Computed values

Formula  Symmetry  Case  Functional  Remark  Energy cost of the most favourable interchange of two atoms of different species [eV]
Ho3Ni6Ga2  No. 229  -  r2SCAN meta-GGA  -  1.06
Fe5Sn  No. 65  elements: metals  r2SCAN meta-GGA  -  0.18
TiGe  No. 62  -  r2SCAN meta-GGA  -  4.43
Os3Rh  No. 187  -  r2SCAN meta-GGA  -  0.01
Co10GeB3  No. 225  -  r2SCAN meta-GGA  -  0.74
Bi4As2S3  No. 164  -  r2SCAN+rVV10  -  1.22
Nb2Be  No. 140  -  r2SCAN meta-GGA  -  1.85
Pr2CuS  No. 63  -  r2SCAN meta-GGA  another defect is cheaper  2.91
YFeB2  No. 62  -  r2SCAN meta-GGA  another defect is cheaper  3.02
YWN2  Pnma  -  r2SCAN meta-GGA  -  3.86
Mg3ZrZn4  P4/mmm  -  r2SCAN meta-GGA  -  0.38
Zr2Ni3Ga5  No. 72  elements: metals  r2SCAN meta-GGA  -  0.87
Fe2Co3Ge  No. 164  -  r2SCAN meta-GGA  -  0.06
ZnGa2Se4  No. 111  elements: metals  r2SCAN meta-GGA  -  0.23
TiMnFe4  F-43m  -  r2SCAN meta-GGA  -  0.43
rocksalt PbTe  No. 225  elements: metals  r2SCAN+rVV10  -  2.87